Computed values

We ran transition-state theory on RPBE//r2SCAN+rVV10 on the reaction H2O(g) → OH* + H* (dissociative adsorption) at the two atoms of one dimer (bare Si and bare Si) on otherwise H-covered 3C-SiC(001)-2×1 (1.52 nm² cell) (remark: r2SCAN+rVV10 missed its lab check on barriers) and found that its log10 of the number of barrier crossings per second per free site from the gas at 1 Torr, 1350 °C is 3.4, its log10 of the number of barrier crossings per second per free site from the gas at 1 Torr, 1600 °C is 3.3, its log10 of the rate constant in s⁻¹ from the adsorbed state at 1100 °C is 12.4, its log10 of the rate constant in s⁻¹ from the adsorbed state at 1350 °C is 12.5 and its log10 of the rate constant in s⁻¹ from the adsorbed state at 1600 °C is 12.6.